Computed values

PET-MAD-S 1.6 (machine-learned potential) run on rock salt calcium monoselenide finished: polycrystalline longitudinal sound velocity = 5.094 km s⁻¹, polycrystalline transverse sound velocity = 3.045 km s⁻¹, ΘD (elastic) = 337.6 K
PET-MAD-S 1.6 (machine-learned potential) run on Cs₂NaScH₆ [Fm3̄m] finished: polycrystalline longitudinal sound velocity = 3.613 km s⁻¹, polycrystalline transverse sound velocity = 2.239 km s⁻¹, ΘD (elastic) = 280.7 K
DFT (PBEsol) run on Mg2ZnAl3Sb3Te3 [Cm] finished: polycrystalline longitudinal sound velocity = 4.153 km s⁻¹, polycrystalline transverse sound velocity = 2.197 km s⁻¹, ΘD (elastic) = 234.3 K
DFT (PBEsol) run on Pd₂NiAu [R3̄m] finished: polycrystalline longitudinal sound velocity = 4.494 km s⁻¹, polycrystalline transverse sound velocity = 2.089 km s⁻¹, ΘD (elastic) = 288.4 K
DFT (PBEsol) run on Ir₆Zn₃AlGa₂ [Cmmm] finished: polycrystalline longitudinal sound velocity = 5.009 km s⁻¹, polycrystalline transverse sound velocity = 2.662 km s⁻¹, ΘD (elastic) = 372.4 K
MACE-MPA-0 (machine-learned potential) run on NbCoGe [F4̄3m] finished: polycrystalline longitudinal sound velocity = 6.164 km s⁻¹, polycrystalline transverse sound velocity = 3.167 km s⁻¹, ΘD (elastic) = 421.2 K
PET-MAD-S 1.6 (machine-learned potential) run on YZrZn₂ [Fm3̄m] finished: polycrystalline longitudinal sound velocity = 4.042 km s⁻¹, polycrystalline transverse sound velocity = 1.821 km s⁻¹, ΘD (elastic) = 223.4 K
MACE-MPA-0 (machine-learned potential) run on Cs₂OsCl₆ (caesium hexachloroosmate(IV)) [Fm3̄m] finished: polycrystalline longitudinal sound velocity = 1.887 km s⁻¹, polycrystalline transverse sound velocity = 1.059 km s⁻¹, ΘD (elastic) = 109.0 K